Computed values

triclinic IrSiO$_4$ (space group P1) (spin-paired calculation) was studied in DFT (r2SCAN), where its formation energy per atom equals -1.9 eV per atom.
Within DFT (r2SCAN), orthorhombic Y$_4$B$_3$ (space group Pmma) is found to have a formation energy per atom of -0.4 eV per atom.
Within DFT (r2SCAN), triclinic Na$_4$WSe$_4$S (space group P$\bar{1}$) is found to have a formation energy per atom of -0.9 eV per atom.
Within r²SCAN+rVV10, triclinic Ag$_3$InGeO$_5$ (space group P$\bar{1}$) is found to have a formation energy per atom of -1.1 eV per atom.
Within DFT (r2SCAN), rhombohedral Y$_2$Fe$_{14}$Co$_3$ (space group R$\bar{3}$m) is found to have a formation energy per atom of -0.1 eV per atom.
monoclinic LaCu$_3$O$_6$ (space group C2/m) was studied in DFT (r2SCAN), where its formation energy per atom equals -1.4 eV per atom.
Within DFT (r2SCAN), Ag3B2 (space group P4/mmm) is found to have a formation energy per atom of 0.4 eV per atom.
Within DFT (r2SCAN), tetragonal Mn$_2$NiCu$_2$ (space group P4$_2$/m) is found to have a formation energy per atom of -0.1 eV per atom.
Within DFT (r2SCAN), orthorhombic Mg$_3$InN$_3$ (space group Ima2) is found to have a formation energy per atom of -0.7 eV per atom.
Within DFT (r2SCAN), Ba2Sb2Te5 (space group P21) is found to have a formation energy per atom of -1.0 eV per atom.
monoclinic PdAl$_2$O$_4$ (space group P2$_1$/c) was studied in r²SCAN+rVV10, where its formation energy per atom equals -2.5 eV per atom.
monoclinic ZrSnGe (space group P2$_1$/m) was studied in DFT (r2SCAN), where its formation energy per atom equals -0.5 eV per atom.
Within DFT (r2SCAN), tetragonal Co$_2$RhPd$_2$ (space group I4/mmm) is found to have a formation energy per atom of 0.0 eV per atom.
Within DFT (r2SCAN), triclinic SrTi$_2$H$_6$ (space group P$\bar{1}$) is found to have a formation energy per atom of -0.5 eV per atom.
MgBe2WN4 (space group I-42m) was studied in r²SCAN+rVV10, where its formation energy per atom equals -1.0 eV per atom.
W3Ge (space group C2/m) (no spin) was studied in DFT (r2SCAN), where its formation energy per atom equals 0.1 eV per atom.